Calculated properties

Formula & Symmetry & Case & Method & Outer atoms move out from slab middle (O) [Å] & Outer atoms move out from slab middle (Ba) [Å] \\
\hline
BaTiO$_3$(110) surface & C222$_1$, No. 20 & outermost layer BaO (out of Ba$_2$Ti$_2$O$_2$), subsurface 2 O, BaTi$_2$O (out of Ba$_2$Ti$_2$O$_2$) and 4 O & DFT (r2SCAN) & -0.07 & -0.18 \\